formula  symmetry  system  functional  surface formation energy [J m-2]
Ca4MgTe5  R-3m  (10-14) face  r2SCAN+rVV10  0.66
HfNb2O6  P42/mnm  (100) surface  r²SCAN  0.91